Q: What does r2SCAN with HSE06 band edges + a hydrogenic model with r2SCAN's band mass give for the point defect Te_As in ordered Ga0.875Al0.125As (space group F-43m, #216) (an ordered alloy, on the 16e site with 4 Ga neighbours at a mean 2.46 Å, in the growth that favours it most, with chemical potentials relative to the elements of -0.89 eV for Te and -0.9 eV for As) (remark: not checked against measurements)?
A: The formation energy with Fermi level at valence band top (charge 0) is 1.19 eV.

Q: What does r2SCAN with HSE06 band edges give for Re on C's site in Si2CN4 (space group Aea2) (with chemical potentials relative to the elements of -0.14 eV for Re and 0 eV for C) (remark: the host itself is unstable; the chemical potentials are unsure; not converged with the cell's size; an unsure finite-size correction; not checked against measurements)?
A: The formation energy with Fermi level at valence band top (charge +3) is 0.62 eV, the formation energy with Fermi level at valence band top (charge -3) is 15.96 eV, the formation energy with Fermi level at valence band top (charge -4) is 22.44 eV and the formation energy with Fermi level at valence band top (charge -5) is 28.03 eV.

Task: estimate the hybrid DFT (HSE06) result for the point defect Re_Zr in monoclinic zirconium dioxide (with the pure elements as reservoirs) (remark: a hybrid suits this metal reservoir poorly; not checked against measurements).
Answer: formation energy with Fermi level at valence band top (charge -3) 22.00 eV

Task: estimate the r2SCAN+rVV10 with HSE06 band edges result for interstitial W in MgZnSe2 (space group P-4m2) (an ordered alloy, in the growth that favours it most, with chemical potentials relative to the elements of 0 eV for W) (remark: a lower state may be missing; not checked against measurements).
Answer: formation energy with Fermi level at valence band top (charge +2) 2.20 eV, formation energy with Fermi level at valence band top (charge +1) 3.92 eV, formation energy with Fermi level at valence band top (charge 0) 6.49 eV, formation energy with Fermi level at valence band top (charge -1) 9.29 eV and formation energy with Fermi level in mid gap 5.14 eV

Q: What does r2SCAN+rVV10 with HSE06 band edges + a hydrogenic model with r2SCAN's band mass give for the point defect B_Pb in galena (lead(II) sulfide) (space group Fm-3m, #225) (in the growth that favours it most, with chemical potentials relative to the elements of -0.24 eV for B and -0.54 eV for Pb) (remark: not checked against measurements)?
A: The formation energy with Fermi level at valence band top (charge 0) is 1.58 eV.

Task: estimate the r2SCAN+rVV10 with HSE06 band edges result for the point defect Ti_i in 2H-molybdenum ditelluride (in the growth that favours it most, with chemical potentials relative to the elements of -1.79 eV for Ti) (remark: a lower state may be missing; not checked against measurements).
Answer: formation energy with Fermi level at valence band top (charge -2) 4.58 eV and formation energy with Fermi level in mid gap 2.43 eV

Q: What does r2SCAN+rVV10 with HSE06 band edges give for the point defect Si_Sb in ordered AlSb0.75As0.25 (space group P-43m, #215) (an ordered alloy, in the growth that favours it most, with chemical potentials relative to the elements of 0 eV for Si and -0.48 eV for Sb) (remark: not checked against measurements)?
A: The formation energy with Fermi level at valence band top (charge 0) is 1.17 eV, the formation energy with Fermi level at valence band top (charge -1) is 1.26 eV and the formation energy with Fermi level in mid gap is 0.55 eV.

Q: What does r2SCAN with HSE06 band edges give for the point defect Mn_In in ordered In0.125Al0.875N (space group Cm, #8) (an ordered alloy, with chemical potentials relative to the elements of -1.12 eV for Mn and 0 eV for In) (remark: not checked against measurements)?
A: The formation energy with Fermi level at valence band top (charge +2) is -2.41 eV, the formation energy with Fermi level at valence band top (charge +1) is -1.19 eV, the formation energy with Fermi level at valence band top (charge 0) is 0.65 eV, the formation energy with Fermi level at valence band top (charge -1) is 3.25 eV and the formation energy with Fermi level in mid gap is 0.65 eV.

Task: estimate the r2SCAN with HSE06 band edges result for Pb on Al's site in GaAl3P4 (space group P-43m) (an ordered alloy, in the growth that favours it most, with chemical potentials relative to the elements of -0.04 eV for Pb and -1.44 eV for Al) (remark: not checked against measurements).
Answer: formation energy with Fermi level at valence band top (charge +1) -0.26 eV, formation energy with Fermi level at valence band top (charge -1) 3.82 eV and formation energy with Fermi level in mid gap 0.89 eV

Q: What does r2SCAN with HSE06 band edges give for the point defect Ce_Y in Al3YN4 (space group Cm, #8) (an ordered alloy, in the growth that favours it most, with chemical potentials relative to the elements of -2.37 eV for Ce and -2.89 eV for Y) (remark: the host itself is unstable; the chemical potentials are unsure; not checked against measurements)?
A: The formation energy with Fermi level at valence band top (charge +1) is -1.72 eV, the formation energy with Fermi level at valence band top (charge 0) is 0.78 eV, the formation energy with Fermi level at valence band top (charge -1) is 4.92 eV and the formation energy with Fermi level in mid gap is 0.14 eV.

Q: What does r2SCAN with HSE06 band edges give for the point defect C_i in ordered In0.25Al0.75P (space group P-43m, #215) (an ordered alloy, in the growth that favours it most, with chemical potentials relative to the elements of 0 eV for C) (remark: a lower state may be missing; the defect may not keep this charge in a larger cell; an unsure finite-size correction; not checked against measurements)?
A: The formation energy with Fermi level at valence band top (charge +3) is 3.27 eV.

Q: What does r2SCAN+rVV10 with HSE06 band edges give for the point defect Ti_i in ordered Ga0.5Al0.5Sb (space group P-4m2, #115) (an ordered alloy, in the growth that favours it most, with chemical potentials relative to the elements of -1.04 eV for Ti) (remark: a lower state may be missing; not checked against measurements)?
A: The formation energy with Fermi level at valence band top (charge +2) is 1.16 eV, the formation energy with Fermi level at valence band top (charge +1) is 1.34 eV and the formation energy with Fermi level in mid gap is 1.88 eV.

Q: What does r2SCAN+rVV10 with HSE06 band edges give for the point defect B_i in ordered AlSb0.5As0.5 (space group P-4m2, #115) (an ordered alloy, in the growth that favours it most, with chemical potentials relative to the elements of -0.06 eV for B) (remark: a lower state may be missing; not checked against measurements)?
A: The formation energy with Fermi level at valence band top (charge +2) is 3.17 eV, the formation energy with Fermi level at valence band top (charge +1) is 3.11 eV, the formation energy with Fermi level at valence band top (charge 0) is 3.55 eV, the formation energy with Fermi level at valence band top (charge -1) is 4.73 eV and the formation energy with Fermi level in mid gap is 3.55 eV.

Task: estimate the r2SCAN+rVV10 with HSE06 band edges result for the point defect Y_Mg in ordered Mg0.75Cd0.25Te (space group P-43m, #215) (an ordered alloy, in the growth that favours it most, with chemical potentials relative to the elements of -2.67 eV for Y and -1.02 eV for Mg) (remark: not checked against measurements).
Answer: formation energy with Fermi level at valence band top (charge +1) -0.42 eV, formation energy with Fermi level at valence band top (charge -1) 4.56 eV, formation energy with Fermi level at valence band top (charge -2) 7.92 eV, formation energy with Fermi level at valence band top (charge -3) 10.73 eV and formation energy with Fermi level in mid gap 0.95 eV

Q: What does r2SCAN with HSE06 band edges give for the point defect Ag_i in tetragonal perovskite BTO (in the growth that favours it most, with chemical potentials relative to the elements of 0 eV for Ag) (remark: the perfect host is probably unstable at 0 K; a lower state may be missing; not checked against measurements)?
A: The formation energy with Fermi level at valence band top (charge +3) is -0.12 eV, the formation energy with Fermi level at valence band top (charge +2) is 1.40 eV, the formation energy with Fermi level at valence band top (charge +1) is 3.40 eV and the formation energy with Fermi level in mid gap is 4.71 eV.

Q: What does r2SCAN with HSE06 band edges give for the point defect Cr_i in ordered AlSb0.125As0.875 (space group F-43m, #216) (an ordered alloy, in the growth that favours it most, with chemical potentials relative to the elements of -0.11 eV for Cr) (remark: a lower state may be missing; not checked against measurements)?
A: The formation energy with Fermi level at valence band top (charge +2) is 0.72 eV, the formation energy with Fermi level at valence band top (charge +1) is 0.79 eV and the formation energy with Fermi level in mid gap is 1.62 eV.

Task: estimate the r2SCAN with HSE06 band edges result for the point defect Nb_Mg in ordered Mg0.5Zn0.5O (space group Pmc2_1, #26) (an ordered alloy, in the growth that favours it most, with chemical potentials relative to the elements of -2.41 eV for Nb and -2.66 eV for Mg) (remark: the host itself is unstable; the chemical potentials are unsure; not checked against measurements).
Answer: formation energy with Fermi level at valence band top (charge +1) -0.03 eV

Q: What does r2SCAN with HSE06 band edges give for the point defect Ir_Ti in cubic perovskite STO (in the growth that favours it most, with chemical potentials relative to the elements of -0.79 eV for Ir and -8.76 eV for Ti) (remark: not converged with the cell's size; not checked against measurements)?
A: The formation energy with Fermi level at valence band top (charge +3) is -3.99 eV.

Task: estimate the r2SCAN with HSE06 band edges result for the point defect P_O in zinc oxide (in the growth that favours it most, with chemical potentials relative to the elements of -0.73 eV for P and -3.28 eV for O) (remark: not checked against measurements).
Answer: formation energy with Fermi level at valence band top (charge +2) 0.33 eV and formation energy with Fermi level at valence band top (charge +1) 1.28 eV

Task: estimate the r2SCAN+rVV10 with HSE06 band edges result for the point defect Pd_Zn in zinc telluride (in the growth that favours it most, with chemical potentials relative to the elements of -0.45 eV for Pd and -0.77 eV for Zn) (remark: not checked against measurements).
Answer: formation energy with Fermi level at valence band top (charge +1) 1.21 eV, formation energy with Fermi level at valence band top (charge 0) 1.45 eV, formation energy with Fermi level at valence band top (charge -1) 2.36 eV, formation energy with Fermi level at valence band top (charge -2) 3.97 eV and formation energy with Fermi level in mid gap 1.20 eV

Q: What does r2SCAN+rVV10 with HSE06 band edges give for the point defect Au_Mo in rhombohedral molybdenum disulphide (in the growth that favours it most, with chemical potentials relative to the elements of -0.18 eV for Au and -2.97 eV for Mo) (remark: the defect may not keep this charge in a larger cell; not checked against measurements)?
A: The formation energy with Fermi level at valence band top (charge +3) is 5.17 eV and the formation energy with Fermi level at valence band top (charge +2) is 4.43 eV.

Q: What does r2SCAN+rVV10 with HSE06 band edges give for Si on Cd's site in zinc-blende CdTe (space group F-43m) (in the growth that favours it most, with chemical potentials relative to the elements of 0 eV for Si and -0.87 eV for Cd) (remark: not checked against measurements)?
A: The formation energy with Fermi level at valence band top (charge +2) is -0.23 eV, the formation energy with Fermi level at valence band top (charge +1) is 0.67 eV, the formation energy with Fermi level at valence band top (charge 0) is 1.81 eV and the formation energy with Fermi level in mid gap is 1.34 eV.

Q: What does r2SCAN with HSE06 band edges give for interstitial N in Zn4SeS3 (space group P-43m) (an ordered alloy, in the growth that favours it most, with chemical potentials relative to the elements of -1.03 eV for N) (remark: a lower state may be missing; not checked against measurements)?
A: The formation energy with Fermi level at valence band top (charge +2) is 3.75 eV, the formation energy with Fermi level at valence band top (charge +1) is 3.40 eV, the formation energy with Fermi level at valence band top (charge 0) is 4.41 eV, the formation energy with Fermi level at valence band top (charge -1) is 6.50 eV, the formation energy with Fermi level at valence band top (charge -2) is 9.73 eV and the formation energy with Fermi level in mid gap is 4.41 eV.

Task: estimate the r2SCAN with HSE06 band edges result for bismuth incorporated on the cerium sublattice in ceria (CeO2) (growth conditions chosen to minimise the dopant's formation energy, chemical potentials of -1.56 eV (Bi) and -8.97 eV (Ce) referenced to the elements) (remark: not checked against measurements).
Answer: formation energy with Fermi level at valence band top (charge +1) 0.02 eV, formation energy with Fermi level at valence band top (charge 0) 1.45 eV, formation energy with Fermi level at valence band top (charge -1) 2.72 eV and formation energy with Fermi level in mid gap 0.90 eV

Task: estimate the hybrid DFT (HSE06) result for the point defect Ga_Ta in LiNbO3-type lithium tantalate (with the pure elements as reservoirs) (remark: a hybrid suits this metal reservoir poorly; not checked against measurements).
Answer: formation energy with Fermi level at valence band top (charge +2) 5.27 eV

Q: What does r2SCAN with HSE06 band edges give for the point defect Co_Hf in hafnia (space group Pca2_1, #29) (in the growth that favours it most, with chemical potentials relative to the elements of -1.77 eV for Co and -9.15 eV for Hf) (remark: not checked against measurements)?
A: The formation energy with Fermi level at valence band top (charge +2) is 0.93 eV, the formation energy with Fermi level at valence band top (charge +1) is 1.68 eV, the formation energy with Fermi level at valence band top (charge 0) is 2.74 eV, the formation energy with Fermi level at valence band top (charge -1) is 4.14 eV, the formation energy with Fermi level at valence band top (charge -2) is 6.42 eV and the formation energy with Fermi level at valence band top (charge -3) is 11.51 eV.

Task: estimate the r2SCAN with HSE06 band edges result for Si on Zn's site in zinc-blende ZnS (space group F-43m) (in the growth that favours it most, with chemical potentials relative to the elements of 0 eV for Si and -0.83 eV for Zn) (remark: not checked against measurements).
Answer: formation energy with Fermi level at valence band top (charge +2) -2.03 eV, formation energy with Fermi level at valence band top (charge +1) 0.39 eV, formation energy with Fermi level at valence band top (charge 0) 2.61 eV, formation energy with Fermi level at valence band top (charge -1) 6.06 eV, formation energy with Fermi level at valence band top (charge -2) 9.69 eV and formation energy with Fermi level in mid gap 1.35 eV

Task: estimate the r2SCAN+rVV10 with HSE06 band edges + a polaron self-interaction correction result for Rh on As's site in monoclinic As2Se3 (space group P21/c) (on the 4e site with 3 Se neighbours at a mean 2.42 Å, in the growth that favours it most, with chemical potentials relative to the elements of -1.73 eV for Rh and -0.34 eV for As) (remark: not checked against measurements).
Answer: formation energy with Fermi level at valence band top (charge +1) 1.66 eV

Q: What does hybrid DFT (HSE06) give for the point defect Zr_W in 2H-tungsten diselenide (with the pure elements as reservoirs) (remark: a hybrid suits this metal reservoir poorly; not checked against measurements)?
A: The formation energy with Fermi level at valence band top (charge -2) is -0.18 eV.

Task: estimate the r2SCAN+rVV10 with HSE06 band edges result for Mo on Pb's site in rock-salt PbSe (space group Fm-3m) (in the growth that favours it most, with chemical potentials relative to the elements of 0 eV for Mo and -0.2 eV for Pb) (remark: the defect may not keep this charge in a larger cell; not checked against measurements).
Answer: formation energy with Fermi level at valence band top (charge +4) 0.99 eV and formation energy with Fermi level at valence band top (charge +3) 1.17 eV

Q: What does r2SCAN with HSE06 band edges give for the point defect Pd_B in Al7BN8 (space group Cm, #8) (an ordered alloy, in the growth that favours it most, with chemical potentials relative to the elements of -0.13 eV for Pd and -1.72 eV for B) (remark: the host itself is unstable; the chemical potentials are unsure; not converged with the cell's size; the defect may not keep this charge in a larger cell; an unsure finite-size correction; not checked against measurements)?
A: The formation energy with Fermi level at valence band top (charge +3) is 1.35 eV.